{"compound": "Bi2BrICl4", "system": "sheet, ε_biax = +0.5% in plane", "method": "GLLB-SC", "electron effective mass [m₀]": 0.79}
{"compound": "H2TaNbO6", "space_group": "R-3", "method": "mBJ", "electron effective mass [m₀]": 0.76}
{"compound": "Li2BiSbO6", "space_group": "R3", "system": "(0001)-plane biaxial strain: -1.6%", "method": "GGA-PBEsol", "electron effective mass [m₀]": 0.46}
{"compound": "Cs4ClBr3", "space_group": "Cmmm", "system": "(001)-plane biaxial strain: -1%", "method": "GGA-PBE", "electron effective mass [m₀]": 0.33}
{"compound": "Rb2Au2I5Cl", "space_group": "Cm", "system": "(100)-plane biaxial strain: -1%", "method": "GGA-PBEsol", "electron effective mass [m₀]": 0.12}
{"compound": "CaNb2O6", "space_group": "P4_2/mnm", "system": "-3.6% equibiaxial strain in (001), other strain components zero", "method": "r²SCAN", "electron effective mass [m₀]": 1.26}
{"compound": "Ba3ZrHf2O9", "space_group": "P4/mmm", "method": "GGA-PBEsol", "electron effective mass [m₀]": 0.51}
{"compound": "Cd2GeSiN4", "space_group": "P21", "method": "r²SCAN+rVV10", "electron effective mass [m₀]": 0.23}